Simulation summary

- Lu3AlO6 in Cmc21, +3.6% biaxial strain in the (100) plane: HSE06 calculated band gap 5.6 eV
- BaBiCuTe₃ in Cmcm, No. 63, same cell size and shape as BaYCuTe₃: B3PW91 calculated band gap 2.0 eV
- Mn₃Co₂PtNi₂ in Fmm2, No. 42, +2.4% isotropic strain within the (001) plane: PBEsol+DMFT calculated band gap 0.0 eV
- MgIn₂HfO₆ in R3̄, No. 148: GLLB-SC calculated band gap 5.1 eV